Simulation summary

r²SCAN gives an O atom (bonded to 2 Ga and 1 Zn; 3.17 Å from the defect) at an O vacancy (charge +2; the missing O was bonded to 1 In, 1 Ga and 2 Zn; nearest metals Ga at 2.4 Å, In at 2.5 Å, Zn at 2.5 Å, Zn at 2.8 Å and Ga at 3.2 Å) in low-density non-crystalline InGaZnO4 (mass density 5.53 g/cm³) (remark: not checked against measurements; a learned potential made the glass; without the cell's charged background, about 0.2 eV higher per unit of positive charge; with the core hole its sign may differ) an initial-state O 1s binding-energy shift (relative to its element's mean in the defect-free film) of 0.55 eV and an initial-state O 1s binding-energy shift (relative to the same atom without the defect) of 0.20 eV.